First-principles data

Sr2PbBaHF7 (Pm); PBE (remark: doubtful: it includes the strain energy of another functional's geometry); energy relative to the composition-weighted average of Sr$_{3}$BaHF$_{7}$ and Pb$_{3}$BaHF$_{7}$ in their Amm2 forms: -10.02 meV atom⁻¹